First-principles data

With DFT-PBEsol, we obtain for cubic Au1 Ca2 N1 (Fm3̄m, cubic) (remark: doubtful: the cell is unstable against strain in DFT) an elastic constant C11 of 168.9 GPa, an elastic constant C12 of 21.28 GPa and an elastic constant C44 of -24.15 GPa.
Calculations on cubic O1 Pb3 Sn1 (Pm3̄m, cubic) with SevenNet-l3i5 (machine-learned potential) yield an elastic constant C11 of 93.54 GPa, an elastic constant C12 of 52.01 GPa and an elastic constant C44 of -0.90 GPa.
Calculations on tetragonal Ge (germanium) (I4/mmm, tetragonal) with PET-OMat-S (machine-learned potential) yield an elastic constant C11 of 49.96 GPa, an elastic constant C12 of 68.23 GPa, an elastic constant C13 of 46.36 GPa, an elastic constant C33 of 85.04 GPa and an elastic constant C44 of 33.15 GPa.
With MACE-MPA-0 (machine-learned potential), we obtain for trigonal Cd1 Pb1 Se1 Te1 (P3m1, trigonal) an elastic constant C11 of 36.39 GPa, an elastic constant C12 of 19.47 GPa, an elastic constant C13 of 19.58 GPa, an elastic constant C33 of 45.68 GPa and an elastic constant C44 of -0.07 GPa.